DFT results

Nb1 Pd1 Ta1 (#129), (100) surface, 8.2 Å thick film / HSEsol+SOC / electronic DOS in a window of about ±0.2 eV centered on the Fermi energy 0.607 states/eV per atom